Relaxed structures from a DFT study of an O vacancy near the interface of amorphous La2O3 on amorphous SiO2

They can include metastable forms and reference structures, such as a clean host or a free molecule. Learned potentials proposed many of the starting structures, and made any amorphous part.

A periodic cell (La36O123Si35, charge -2), relaxed in r2SCAN:
194
Lattice="11 0 0 0 11 0 0 0 26.0342" pbc="T T T"
O 4.543 5.795 0.029
La 4.884 10.456 0.018
Si 1.376 3.886 0.071
O 5.751 8.094 0.25
O 0.931 8.175 0.31
La 1.331 0.85 0.432
O 7.402 10.83 0.601
O 9.968 0.4 0.824
La 8.71 2.967 0.759
O 0.124 3.269 0.899
O 2.747 3.375 0.851
La 10.302 6.439 0.863
O 3.01 10.424 1.081
La 2.786 7.035 1.375
O 6.083 3.285 1.542
O 8.779 4.979 2.184
La 7.23 8.998 2.45
O 5.371 10.573 2.438
O 0.883 6.105 2.577
O 9.505 8.303 2.571
La 6.443 5.329 2.747
O 1.287 0.916 2.928
O 8.591 2.042 2.854
O 4.084 5.736 2.938
La 10.047 0.038 3.284
La 2.709 3.826 3.316
La 6.331 1.558 3.406
O 2.697 8.293 3.393
La 3.13 10.615 3.469
O 6.372 7.503 4.017
O 4.033 2.193 4.103
La 9.609 3.914 4.21
La 0.182 7.568 4.207
O 7.905 10.27 4.364
O 6.939 4.075 4.53
O 0.984 3.662 4.872
O 0.306 9.835 4.922
O 10.111 1.653 5.036
La 4.002 7.147 4.96
O 3.569 4.92 5.612
O 9.992 5.795 5.63
O 6.322 1.447 5.75
La 1.234 1.505 5.784
O 2.996 10.681 5.975
O 1.797 7.348 6.094
La 7.404 8.536 6.059
La 5.332 3.494 6.193
La 8.457 0.997 6.47
La 1.432 5.115 6.779
O 5.247 8.19 6.85
La 1.3 9.426 7.075
O 8.734 3.105 7.567
O 7.359 10.298 7.633
O 10.589 0.162 7.729
O 1.488 2.772 7.732
La 4.851 10.553 7.69
La 8.802 5.61 7.792
O 8.866 7.927 7.782
O 6.273 4.962 8.056
O 4.999 2.027 8.291
O 10.913 5.232 8.623
O 2.783 9.983 8.675
O 2.904 5.402 8.858
La 4.84 6.8 9.08
La 10.55 2.8 9.211
La 9.298 9.803 9.173
La 7.01 2.964 9.271
La 3.152 2.939 9.41
O 5.171 9.142 9.798
O 8.834 1.362 10.037
O 8.565 4.524 10.142
La 1.184 6.08 10.48
O 0.1 8.53 10.48
O 1.133 3.665 10.747
La 2.896 9.841 10.902
O 2.635 1.238 10.96
O 6.158 6.596 11.104
O 3.22 7.277 11.145
O 8.497 9.822 11.404
O 4.121 3.834 11.54
O 6.469 2.404 11.551
La 6.383 8.856 11.718
La 8.049 5.375 12.162
La 8.472 1.149 12.256
Si 5.354 3.196 12.405
O 4.889 10.595 12.407
La 1.965 2.605 12.627
O 10.623 6.263 12.641
La 10.285 8.755 12.654
O 10.98 1.429 12.934
La 4.246 6.122 12.865
O 1.586 9.68 13.028
O 6.001 4.47 13.147
O 8.825 3.369 13.22
O 1.914 5.103 13.17
O 4.597 2.116 13.404
O 8.174 7.658 13.37
Si 4.77 0.506 13.717
Si 0.539 5.641 13.838
O 5.684 7.75 13.904
O 9.499 10.669 13.983
Si 10.591 0.778 14.393
O 3.36 0.189 14.454
Si 2.072 10.189 14.474
O 6.132 0.366 14.612
O 10.741 4.474 14.642
Si 7.136 7.788 14.639
Si 9.421 3.494 14.723
O 0.895 6.857 14.913
O 0.892 0.114 15.122
O 9.925 2.026 15.22
O 2.511 8.879 15.328
O 3.438 6.312 15.403
O 7.362 9.197 15.427
O 8.242 4.119 15.638
O 7.431 6.589 15.68
Si 2.193 7.36 15.758
Si 6.724 10.591 15.95
O 5.589 4.801 16.01
Si 7.188 5.133 16.374
Si 4.204 5.373 16.596
O 7.766 0.507 16.757
O 5.427 10.252 16.867
O 3.114 4.259 16.987
O 2.077 7.38 17.369
O 0.976 2.788 17.581
O 4.478 6.458 17.764
O 7.384 5.125 17.952
Si 8.091 1.483 18.077
O 9.568 2.078 18.094
O 6.958 2.61 18.143
Si 2.29 3.455 18.17
Si 0.136 1.474 18.36
Si 3.352 7.436 18.403
Si 5.217 9.915 18.433
O 3.978 8.898 18.572
O 3.317 2.324 18.717
Si 6.577 4.021 19.03
O 6.612 9.286 19.016
O 4.874 0.252 19.261
O 1.907 4.528 19.346
O 7.924 0.533 19.4
Si 3.776 1.278 19.839
O 2.883 6.899 19.826
O 0.49 2.027 20.047
Si 7.655 10.085 19.982
O 9.077 9.342 20.244
O 2.555 0.4 20.436
O 7.729 3.935 20.352
Si 2.457 5.489 20.499
Si 1.163 0.994 21.063
O 4.425 2.121 21.076
O 3.733 4.798 21.186
O 0.315 8.222 21.182
Si 10.276 9.455 21.339
O 6.851 10.207 21.396
O 0.117 10.805 21.384
O 1.427 5.939 21.694
Si 4.446 3.533 21.848
Si 7.493 3.785 21.91
Si 1.317 7.479 22.209
O 2.852 8.074 22.231
O 5.919 3.892 22.376
O 1.669 1.621 22.509
O 8.006 2.336 22.508
O 8.194 4.958 22.802
O 9.537 9.342 22.774
Si 6.308 10.087 22.87
O 4.753 9.674 23.075
O 3.619 3.302 23.267
Si 3.861 8.359 23.432
O 6.377 0.511 23.647
O 0.819 7.758 23.733
O 7.147 8.989 23.72
Si 2.504 2.19 23.755
O 4.889 7.181 23.828
Si 7.553 1.637 23.885
Si 8.726 8.668 23.952
O 8.964 7.094 24.101
Si 8.294 5.614 24.26
O 8.804 0.849 24.59
O 1.41 2.982 24.699
O 3.364 1.288 24.813
O 3.033 8.677 24.813
O 0.934 10.325 24.752
Si 1.323 8.809 24.92
O 6.985 2.674 24.961
O 6.83 5.878 24.978
O 9.194 4.851 25.324
Si 5.529 6.82 25.299
O 9.14 9.289 25.392
La 4.878 3.52 25.646
O 1.358 5.465 25.929
Si 8.83 10.82 25.885

A periodic cell (La36O123Si35, charge -1, net moment 1 μB), relaxed in r2SCAN:
194
Lattice="11 0 0 0 11 0 0 0 26.0342" pbc="T T T"
La 4.893 10.437 0.046
Si 1.369 3.885 0.057
O 5.743 8.078 0.242
O 0.938 8.187 0.32
La 1.333 0.852 0.446
O 7.405 10.81 0.604
O 9.974 0.385 0.819
La 8.714 2.971 0.76
O 2.741 3.362 0.826
O 0.122 3.265 0.889
La 10.304 6.442 0.867
O 3.008 10.425 1.084
La 2.793 7.021 1.372
O 6.088 3.274 1.536
O 8.781 4.975 2.176
O 5.371 10.554 2.44
La 7.241 8.98 2.462
O 0.887 6.096 2.568
O 9.511 8.289 2.564
O 8.596 2.035 2.846
La 6.452 5.317 2.762
O 1.295 0.926 2.923
O 4.093 5.724 2.925
La 10.052 0.036 3.283
La 2.714 3.813 3.308
La 6.338 1.54 3.409
O 2.706 8.28 3.387
La 3.123 10.604 3.477
O 6.383 7.487 4.027
O 4.046 2.191 4.095
La 9.621 3.908 4.206
La 0.196 7.566 4.199
O 7.914 10.261 4.362
O 6.953 4.058 4.535
O 0.99 3.656 4.864
O 0.336 9.838 4.9
O 10.112 1.65 5.034
La 4.011 7.137 4.957
O 3.573 4.912 5.603
O 10.004 5.789 5.627
O 6.32 1.43 5.748
La 1.237 1.501 5.781
O 3.002 10.686 5.982
O 1.806 7.343 6.082
La 7.409 8.534 6.069
La 5.332 3.481 6.186
La 8.459 0.996 6.468
La 1.433 5.114 6.766
O 5.252 8.182 6.857
La 1.304 9.419 7.065
O 8.736 3.102 7.569
O 7.367 10.296 7.64
O 10.592 0.154 7.721
O 1.494 2.774 7.725
La 4.854 10.551 7.695
La 8.805 5.607 7.778
O 8.878 7.926 7.787
O 6.272 4.959 8.059
O 5.005 2.024 8.288
O 10.914 5.233 8.614
O 2.792 9.93 8.67
O 2.905 5.411 8.853
La 4.844 6.807 9.065
La 10.56 2.802 9.198
La 9.3 9.808 9.172
La 7.012 2.965 9.265
La 3.162 2.952 9.391
O 5.183 9.145 9.807
O 8.853 1.357 10.034
O 8.568 4.523 10.144
La 1.183 6.086 10.462
O 0.127 8.557 10.505
O 1.14 3.678 10.739
O 2.627 1.237 10.93
La 2.861 9.829 10.898
O 6.154 6.599 11.117
O 3.214 7.282 11.148
O 8.498 9.824 11.417
O 4.139 3.828 11.53
O 6.48 2.385 11.553
La 6.372 8.864 11.72
La 8.489 1.151 12.241
La 8.053 5.375 12.15
Si 5.367 3.187 12.401
O 4.836 10.566 12.434
La 1.98 2.607 12.598
O 10.634 6.263 12.637
La 10.286 8.761 12.66
La 4.258 6.115 12.835
O 0 1.437 12.967
O 6.015 4.457 13.149
O 1.564 9.718 13.062
O 8.837 3.367 13.236
O 1.925 5.093 13.19
O 4.597 2.112 13.398
O 8.184 7.649 13.383
Si 4.745 0.504 13.722
Si 0.546 5.645 13.835
O 5.69 7.728 13.922
O 9.494 10.69 14.012
Si 10.593 0.791 14.413
O 3.34 0.226 14.492
Si 2.058 10.217 14.504
O 6.114 0.355 14.611
Si 7.144 7.773 14.642
Si 9.433 3.503 14.731
O 10.739 4.5 14.667
O 0.903 6.874 14.904
O 0.873 0.12 15.193
O 9.957 2.047 15.262
O 3.452 6.346 15.398
O 2.504 8.91 15.362
O 7.36 9.184 15.44
O 8.253 4.104 15.668
O 7.453 6.589 15.705
Si 2.194 7.379 15.749
Si 6.709 10.575 15.931
O 5.6 4.813 16.019
Si 7.203 5.132 16.381
Si 4.226 5.424 16.576
O 7.76 0.495 16.745
O 5.423 10.262 16.875
O 3.122 4.311 16.983
O 2.071 7.374 17.365
O 0.959 2.919 17.645
O 4.49 6.489 17.765
O 7.387 5.1 17.966
Si 8.02 1.443 18.068
O 9.523 2.056 18.087
O 6.927 2.588 18.155
Si 2.366 3.517 18.179
Si 3.345 7.449 18.395
Si 5.205 9.912 18.433
Si 0.069 1.81 18.471
O 3.296 2.274 18.619
O 3.944 8.924 18.568
Si 6.565 4.021 19.041
O 6.591 9.272 19.021
O 4.871 0.252 19.272
O 7.951 0.492 19.385
O 1.986 4.494 19.419
Si 3.763 1.286 19.8
O 2.878 6.912 19.819
Si 7.641 10.052 19.99
O 0.426 2.029 20.084
O 9.065 9.304 20.237
O 2.495 0.428 20.346
O 7.721 3.894 20.348
Si 2.507 5.521 20.544
O 4.343 2.168 21.026
Si 1.152 0.966 21.09
O 3.804 4.873 21.227
O 0.303 8.203 21.197
Si 10.252 9.42 21.347
O 0.086 10.787 21.297
O 6.85 10.211 21.396
O 1.442 5.937 21.711
Si 4.439 3.547 21.857
Si 7.501 3.75 21.915
Si 1.312 7.476 22.236
O 2.839 8.084 22.23
O 5.926 3.822 22.378
O 1.655 1.601 22.498
O 8.036 2.307 22.501
O 8.19 4.936 22.788
O 9.528 9.368 22.78
Si 6.298 10.093 22.873
O 4.743 9.678 23.047
O 3.584 3.303 23.243
Si 3.859 8.365 23.43
O 6.365 0.524 23.633
O 0.81 7.759 23.749
O 7.141 9.002 23.721
Si 2.491 2.186 23.761
O 4.888 7.187 23.811
Si 7.564 1.622 23.886
O 8.952 7.09 24.038
Si 8.716 8.665 23.953
Si 8.292 5.61 24.243
O 8.802 0.813 24.58
O 1.386 2.977 24.679
O 0.936 10.332 24.735
O 3.357 1.283 24.794
O 3.034 8.681 24.81
O 7.007 2.675 24.949
Si 1.325 8.819 24.932
O 6.827 5.875 24.952
O 9.197 4.863 25.311
Si 5.524 6.809 25.283
O 9.142 9.264 25.396
La 4.888 3.505 25.66
O 1.355 5.463 25.913
Si 8.833 10.8 25.89
O 4.533 5.778 26.031

A periodic cell (La36O123Si35), relaxed in r2SCAN:
194
Lattice="11 0 0 0 11 0 0 0 26.0342" pbc="T T T"
Si 1.319 3.907 0.062
La 4.884 10.451 0.06
O 5.697 8.099 0.247
O 0.94 8.216 0.298
La 1.307 0.868 0.436
O 7.371 10.865 0.599
O 9.944 0.431 0.807
La 8.686 2.994 0.777
O 2.697 3.369 0.815
O 0.085 3.273 0.898
La 10.283 6.483 0.889
O 2.994 10.457 1.07
La 2.77 7.039 1.378
O 6.049 3.29 1.544
O 8.765 4.99 2.188
O 5.355 10.555 2.442
La 7.231 8.995 2.474
O 0.866 6.121 2.578
O 9.509 8.312 2.563
La 6.455 5.327 2.803
O 1.272 0.928 2.901
O 8.575 2.046 2.856
O 4.09 5.74 2.909
La 10.046 0.046 3.276
La 2.723 3.825 3.308
La 6.323 1.54 3.426
O 2.69 8.293 3.39
La 3.105 10.614 3.471
O 6.386 7.495 4.032
O 4.021 2.177 4.096
La 9.635 3.911 4.205
La 0.19 7.58 4.219
O 7.905 10.267 4.363
O 6.947 4.053 4.56
O 1.001 3.661 4.857
O 0.337 9.859 4.905
O 10.121 1.656 5.03
La 4.006 7.152 4.955
O 3.587 4.922 5.591
O 10.003 5.787 5.629
O 6.308 1.42 5.762
La 1.251 1.503 5.765
O 3.017 10.675 5.977
O 1.806 7.347 6.09
La 7.416 8.52 6.081
La 5.331 3.48 6.206
La 8.463 0.983 6.456
La 1.446 5.109 6.763
O 5.263 8.164 6.861
La 1.317 9.431 7.068
O 8.745 3.074 7.577
O 7.38 10.288 7.644
O 10.593 0.153 7.739
O 1.517 2.76 7.714
La 4.865 10.553 7.68
La 8.811 5.583 7.779
O 8.871 7.905 7.807
O 6.276 4.933 8.067
O 5.018 2.003 8.303
O 10.925 5.206 8.605
O 2.81 9.937 8.67
O 2.919 5.389 8.845
La 4.854 6.785 9.046
La 10.576 2.763 9.182
La 9.309 9.793 9.177
La 7.027 2.93 9.271
La 3.175 2.939 9.392
O 5.197 9.116 9.812
O 8.868 1.324 10.05
O 8.586 4.499 10.133
La 1.178 6.064 10.443
O 0.138 8.527 10.523
O 1.158 3.65 10.734
O 2.657 1.212 10.934
La 2.897 9.81 10.89
O 6.156 6.558 11.12
O 3.215 7.259 11.136
O 8.527 9.786 11.445
O 6.529 2.403 11.579
O 4.165 3.801 11.555
La 6.396 8.826 11.704
La 8.065 5.329 12.131
La 8.513 1.111 12.248
Si 5.398 3.176 12.43
O 4.901 10.555 12.424
La 2.003 2.574 12.588
O 10.646 6.218 12.621
La 10.318 8.725 12.67
La 4.263 6.092 12.798
O 0 1.447 12.99
O 1.604 9.719 13.065
O 8.86 3.328 13.24
O 6.026 4.448 13.195
O 1.93 5.039 13.218
O 4.647 2.083 13.425
O 8.209 7.569 13.417
Si 4.81 0.475 13.721
Si 0.548 5.609 13.829
O 5.695 7.712 13.921
O 9.548 10.662 14.055
Si 10.636 0.78 14.434
O 3.433 0.162 14.521
Si 2.109 10.208 14.504
O 6.204 0.325 14.593
Si 7.143 7.717 14.641
Si 9.444 3.471 14.729
O 10.716 4.508 14.704
O 0.911 6.861 14.874
O 0.953 0.154 15.185
O 9.989 2.035 15.309
O 3.467 6.322 15.39
O 2.516 8.888 15.369
O 7.397 9.114 15.462
O 8.22 4.037 15.652
O 7.375 6.535 15.744
Si 2.196 7.357 15.723
Si 6.809 10.542 15.896
O 5.56 4.698 16.079
Si 7.164 5.053 16.341
O 7.953 0.463 16.621
Si 4.167 5.35 16.551
O 3.027 4.25 16.92
O 5.572 10.337 16.919
O 2.068 7.313 17.339
O 0.864 2.843 17.654
O 4.444 6.326 17.815
Si 8.764 0.907 17.938
O 7.436 4.953 17.944
O 10.373 0.515 18.009
Si 2.266 3.511 18.15
O 9.177 2.509 18.277
Si 3.342 7.4 18.358
O 3.981 8.865 18.418
Si 5.208 9.904 18.424
Si 10.777 2.035 18.535
O 3.262 2.349 18.655
Si 7.11 3.651 18.926
O 6.526 9.224 19.116
O 7.966 0.388 19.237
O 4.766 0.22 19.25
O 1.851 4.556 19.325
Si 3.699 1.287 19.792
O 2.864 6.932 19.804
Si 7.628 10.015 20.009
O 0.293 2.065 20.08
O 2.383 0.486 20.294
O 9.03 9.244 20.265
O 7.755 4.072 20.404
Si 2.462 5.521 20.475
O 4.341 2.129 21.019
O 3.791 4.77 20.997
Si 1.055 1.003 21.077
O 0.318 8.21 21.187
O 0.01 10.807 21.264
Si 10.241 9.401 21.353
O 6.889 10.364 21.398
O 1.468 5.929 21.698
Si 4.367 3.525 21.832
Si 7.457 3.815 21.967
Si 1.33 7.478 22.225
O 2.853 8.085 22.2
O 5.861 3.87 22.29
O 1.576 1.659 22.462
O 7.979 2.353 22.482
O 8.122 4.991 22.837
O 9.544 9.357 22.794
Si 6.284 10.163 22.856
O 4.737 9.711 22.959
O 3.488 3.372 23.188
Si 3.868 8.404 23.397
O 6.315 0.58 23.641
Si 2.415 2.236 23.741
O 0.828 7.76 23.733
O 7.13 9.066 23.689
O 4.909 7.237 23.788
Si 7.522 1.671 23.889
Si 8.692 8.702 23.965
O 8.904 7.126 24.082
Si 8.252 5.649 24.303
O 8.761 0.855 24.565
O 3.309 1.338 24.744
O 1.321 3.02 24.665
O 0.919 10.351 24.702
O 3.04 8.733 24.769
O 6.974 2.75 24.923
Si 1.328 8.843 24.908
O 6.788 5.894 25.008
O 9.178 4.891 25.335
Si 5.477 6.837 25.283
O 9.105 9.312 25.402
La 4.84 3.53 25.698
O 1.311 5.484 25.929
Si 8.797 10.849 25.886
O 4.447 5.809 25.973

A periodic cell (La36O123Si35), relaxed in r2SCAN:
194
Lattice="11 0 0 0 11 0 0 0 26.0342" pbc="T T T"
Si 1.357 3.941 0.036
La 4.884 10.455 0.076
O 5.699 8.1 0.254
O 0.918 8.238 0.357
La 1.323 0.913 0.459
O 7.391 10.857 0.606
O 9.967 0.43 0.82
La 8.7 3.013 0.757
O 0.1 3.3 0.836
O 2.71 3.392 0.823
La 10.297 6.481 0.9
O 3 10.492 1.093
La 2.789 7.035 1.376
O 6.091 3.274 1.526
O 8.77 4.989 2.179
O 5.365 10.546 2.449
La 7.238 8.983 2.467
O 0.884 6.103 2.586
O 9.51 8.294 2.568
O 8.598 2.054 2.833
La 6.455 5.318 2.796
O 1.286 0.964 2.927
O 4.095 5.732 2.909
La 10.051 0.046 3.277
La 2.716 3.82 3.318
La 6.348 1.531 3.414
O 2.709 8.294 3.386
La 3.114 10.622 3.485
O 6.395 7.483 4.024
O 4.059 2.191 4.078
La 9.627 3.908 4.207
La 0.201 7.575 4.215
O 7.916 10.266 4.354
O 6.961 4.044 4.553
O 0.992 3.651 4.867
O 0.352 9.858 4.895
O 10.101 1.651 5.031
La 4.014 7.144 4.951
O 3.586 4.91 5.587
O 10.003 5.789 5.626
O 6.313 1.41 5.75
La 1.229 1.49 5.774
O 3.015 10.682 5.986
O 1.815 7.34 6.083
La 7.429 8.515 6.069
La 5.332 3.464 6.191
La 8.455 0.985 6.465
La 1.447 5.101 6.76
O 5.274 8.159 6.845
La 1.319 9.417 7.066
O 8.74 3.078 7.58
O 7.385 10.275 7.638
O 10.605 0.162 7.726
O 1.514 2.756 7.715
La 4.871 10.533 7.684
La 8.813 5.585 7.776
O 8.893 7.907 7.793
O 6.279 4.93 8.059
O 5.029 1.995 8.298
O 10.926 5.201 8.603
O 2.82 9.889 8.661
O 2.92 5.37 8.839
La 4.854 6.771 9.033
La 10.576 2.761 9.178
La 9.317 9.793 9.164
La 7.023 2.939 9.275
La 3.177 2.919 9.383
O 5.212 9.094 9.79
O 8.872 1.319 10.04
O 8.584 4.507 10.136
La 1.192 6.047 10.436
O 0.171 8.545 10.506
O 1.157 3.638 10.732
O 2.642 1.189 10.916
La 2.855 9.774 10.884
O 6.156 6.534 11.111
O 3.221 7.247 11.116
O 8.521 9.776 11.418
O 4.19 3.783 11.527
O 6.547 2.392 11.591
La 6.388 8.815 11.683
La 8.056 5.312 12.136
La 8.525 1.093 12.239
Si 5.399 3.152 12.429
O 4.844 10.507 12.407
La 2.004 2.55 12.578
O 10.694 6.217 12.64
La 10.318 8.711 12.648
La 4.273 6.072 12.783
O 0.035 1.374 12.994
O 1.594 9.646 13.083
O 8.903 3.319 13.207
O 6.011 4.413 13.229
O 1.988 5.022 13.188
O 4.622 2.051 13.392
O 8.221 7.56 13.372
Si 4.762 0.442 13.694
Si 0.613 5.585 13.82
O 5.714 7.661 13.894
O 9.525 10.627 14.036
Si 10.629 0.723 14.436
O 3.377 0.163 14.495
Si 2.093 10.155 14.518
O 6.149 0.279 14.566
Si 7.164 7.694 14.605
Si 9.504 3.443 14.69
O 10.803 4.443 14.664
O 1.006 6.792 14.897
O 0.91 0.055 15.216
O 9.987 1.997 15.275
O 3.601 6.333 15.442
O 2.562 8.856 15.385
O 7.367 9.088 15.425
O 8.312 4.043 15.633
O 7.466 6.534 15.708
Si 2.276 7.317 15.745
Si 6.732 10.487 15.872
O 5.725 4.735 16.335
Si 7.346 5.09 16.402
O 7.849 0.371 16.642
Si 4.292 5.41 16.655
O 5.476 10.269 16.872
O 3.108 4.347 16.992
O 2.091 7.27 17.356
O 0.778 3.15 17.741
O 7.911 5.115 17.944
O 4.503 6.425 17.902
Si 8.302 1.129 17.986
O 9.914 1.314 18.113
O 7.621 2.595 18.117
Si 2.269 3.616 18.173
Si 3.33 7.44 18.406
O 3.869 8.941 18.447
Si 5.14 9.917 18.405
O 3.187 2.342 18.538
Si 10.579 2.671 18.758
Si 8.432 3.835 18.832
O 6.448 9.196 19.082
O 4.726 0.269 19.197
O 7.812 0.366 19.315
O 1.969 4.601 19.432
Si 3.633 1.33 19.71
O 2.865 7.009 19.865
Si 7.542 9.958 20.016
O 2.312 0.567 20.248
O 0.283 2.299 20.204
O 8.984 9.252 20.272
O 7.96 4.019 20.377
Si 2.505 5.608 20.573
O 4.295 2.239 20.877
Si 1.012 1.111 21.066
O 3.838 4.911 21.149
O 0.301 8.318 21.225
O 10.931 10.924 21.187
Si 10.201 9.498 21.344
O 6.771 10.217 21.407
O 1.452 6.018 21.745
Si 4.422 3.559 21.792
Si 7.563 3.794 21.922
O 5.958 3.832 22.132
Si 1.297 7.568 22.267
O 2.821 8.177 22.259
O 1.612 1.643 22.482
O 8.074 2.345 22.473
O 8.166 4.994 22.802
O 9.508 9.473 22.792
Si 6.265 10.149 22.907
O 4.713 9.753 23.125
O 3.613 3.302 23.178
Si 3.835 8.425 23.472
O 6.359 0.607 23.601
Si 2.475 2.229 23.737
O 7.127 9.075 23.75
O 4.87 7.238 23.807
O 0.784 7.818 23.776
Si 7.567 1.684 23.875
O 8.936 7.157 23.987
Si 8.706 8.735 23.956
Si 8.285 5.686 24.256
O 8.785 0.873 24.592
O 1.405 3.079 24.63
O 0.93 10.382 24.75
O 3.332 1.335 24.776
O 7.001 2.783 24.878
O 6.822 5.947 24.948
O 3.012 8.705 24.854
Si 1.304 8.869 24.971
O 9.195 4.938 25.311
Si 5.497 6.842 25.281
O 9.135 9.314 25.402
La 4.859 3.509 25.703
O 1.35 5.52 25.919
Si 8.821 10.85 25.899
O 4.509 5.787 25.995

A periodic cell (La36O123Si35), relaxed in r2SCAN:
194
Lattice="11 0 0 0 11 0 0 0 26.0342" pbc="T T T"
Si 1.376 3.892 0.041
La 4.902 10.417 0.077
O 5.738 8.059 0.227
O 0.94 8.201 0.336
La 1.339 0.86 0.466
O 7.414 10.791 0.605
O 9.987 0.366 0.818
La 8.721 2.976 0.758
O 2.742 3.36 0.814
O 0.126 3.26 0.857
La 10.309 6.443 0.874
O 3.009 10.427 1.091
La 2.804 7.006 1.369
O 6.116 3.261 1.529
O 8.789 4.967 2.17
O 5.376 10.532 2.443
La 7.255 8.958 2.47
O 0.899 6.081 2.563
O 9.52 8.27 2.558
O 8.611 2.027 2.834
La 6.472 5.302 2.789
O 1.306 0.937 2.921
O 4.11 5.71 2.91
La 10.059 0.03 3.284
La 2.724 3.801 3.31
La 6.357 1.515 3.415
O 2.719 8.268 3.382
La 3.122 10.593 3.487
O 6.401 7.469 4.037
O 4.077 2.191 4.082
La 9.637 3.895 4.205
La 0.214 7.558 4.194
O 7.924 10.253 4.354
O 6.979 4.033 4.548
O 1 3.642 4.864
O 0.364 9.835 4.883
O 10.113 1.64 5.034
La 4.024 7.125 4.952
O 3.583 4.9 5.591
O 10.021 5.78 5.623
O 6.319 1.403 5.752
La 1.236 1.489 5.79
O 3.01 10.688 5.986
O 1.82 7.335 6.074
La 7.419 8.532 6.077
La 5.335 3.46 6.179
La 8.463 0.994 6.474
La 1.44 5.108 6.756
O 5.263 8.173 6.857
La 1.313 9.406 7.058
O 8.741 3.097 7.572
O 7.379 10.29 7.648
O 10.6 0.146 7.713
O 1.498 2.772 7.726
La 4.861 10.547 7.693
La 8.811 5.602 7.762
O 8.896 7.923 7.789
O 6.274 4.952 8.059
O 5.011 2.018 8.287
O 10.917 5.232 8.605
O 2.802 9.894 8.665
O 2.909 5.41 8.848
La 4.848 6.806 9.043
La 10.566 2.804 9.193
La 9.309 9.809 9.171
La 7.014 2.964 9.261
La 3.17 2.955 9.38
O 5.195 9.137 9.802
O 8.867 1.349 10.032
O 8.578 4.518 10.141
La 1.181 6.089 10.442
O 0.156 8.579 10.526
O 1.146 3.687 10.738
O 2.616 1.23 10.912
La 2.83 9.814 10.889
O 6.15 6.591 11.118
O 3.208 7.284 11.143
O 8.504 9.821 11.427
O 4.154 3.819 11.527
O 6.497 2.384 11.559
La 6.365 8.864 11.705
La 8.052 5.368 12.133
La 8.503 1.146 12.23
Si 5.378 3.181 12.404
O 4.807 10.544 12.437
La 1.989 2.602 12.577
O 10.646 6.258 12.635
La 10.29 8.761 12.665
La 4.262 6.107 12.801
O 0.004 1.45 12.995
O 1.556 9.734 13.092
O 8.84 3.366 13.249
O 6.019 4.449 13.164
O 1.936 5.077 13.216
O 4.602 2.102 13.395
O 8.193 7.63 13.381
Si 4.734 0.495 13.713
Si 0.554 5.642 13.833
O 5.692 7.707 13.925
O 9.497 10.699 14.043
Si 10.597 0.801 14.434
O 3.344 0.233 14.517
Si 2.055 10.234 14.527
O 6.114 0.335 14.595
Si 7.148 7.749 14.629
Si 9.441 3.506 14.732
O 10.738 4.516 14.691
O 0.911 6.879 14.9
O 0.877 0.142 15.233
O 9.974 2.063 15.298
O 3.469 6.377 15.395
O 2.491 8.931 15.403
O 7.361 9.156 15.441
O 8.268 4.086 15.7
O 7.463 6.578 15.71
Si 2.191 7.391 15.744
Si 6.694 10.54 15.899
O 5.608 4.808 16.053
Si 7.22 5.127 16.384
Si 4.245 5.472 16.562
O 7.751 0.455 16.734
O 5.412 10.255 16.859
O 3.114 4.37 16.992
O 2.063 7.348 17.366
O 0.905 3.069 17.736
O 4.503 6.511 17.774
O 7.421 5.094 17.976
Si 7.959 1.371 18.056
O 9.544 1.912 18.083
O 6.972 2.592 18.135
Si 2.424 3.589 18.205
Si 3.335 7.457 18.39
Si 5.179 9.908 18.412
O 3.244 2.252 18.527
O 3.903 8.944 18.555
Si 10.885 2.356 18.701
O 6.555 9.262 19.012
Si 6.62 4.021 19.05
O 4.838 0.262 19.239
O 7.923 0.464 19.389
O 2.037 4.476 19.498
Si 3.728 1.298 19.742
O 2.883 6.922 19.82
Si 7.607 10.015 19.997
O 0.357 2.076 20.172
O 9.039 9.279 20.227
O 2.416 0.471 20.251
O 7.811 3.846 20.323
Si 2.554 5.557 20.599
O 4.267 2.211 20.948
Si 1.144 0.935 21.134
O 0.29 8.204 21.207
O 0.042 10.791 21.227
O 3.866 4.923 21.258
Si 10.221 9.404 21.344
O 6.819 10.187 21.391
O 1.459 5.951 21.735
Si 4.454 3.547 21.84
Si 7.55 3.713 21.901
O 2.822 8.114 22.233
O 5.964 3.748 22.307
Si 1.302 7.494 22.262
O 1.674 1.56 22.508
O 8.096 2.28 22.488
O 8.203 4.917 22.764
O 9.509 9.399 22.775
Si 6.283 10.102 22.882
O 4.726 9.699 23.051
O 3.601 3.28 23.211
Si 3.85 8.38 23.437
O 6.369 0.546 23.604
O 7.131 9.019 23.73
Si 2.515 2.18 23.775
O 4.882 7.198 23.788
O 0.793 7.774 23.765
Si 7.588 1.616 23.881
Si 8.705 8.668 23.947
O 8.935 7.092 23.965
Si 8.292 5.612 24.219
O 8.807 0.788 24.578
O 1.404 2.99 24.651
O 0.945 10.346 24.726
O 3.378 1.282 24.799
O 3.029 8.679 24.817
O 7.034 2.69 24.919
O 6.819 5.872 24.905
Si 1.324 8.834 24.951
O 9.199 4.885 25.295
Si 5.517 6.799 25.259
O 9.149 9.243 25.391
La 4.907 3.491 25.689
O 1.359 5.469 25.898
Si 8.843 10.782 25.895
O 4.524 5.762 25.991
